Task: estimate the ωB97M-V/SMD//B3LYP-D4 result for Int2 of Ti-O bond breaking in Ti(OH)F$_{2}$-OTi(OH)$_{3}$ by F⁻ in aqueous solution (cluster model of TiO$_{2}$) (3 further explicit waters, etchant at 1 mol/L, a path on which the metal first binds the new group; at this point: with the bond whole and a new group other than water on the metal).
Answer: Ti(central)–O(leaving) Wiberg index 0.44, partial charge on the central Ti from IAO population analysis 1.51 e and net atomic charge of the leaving O from IAO population analysis -0.82 e